DFT results

r2SCAN+rVV10 gives orthorhombic AuSb3 (Cmmm) an E_f of 0.01 eV/atom.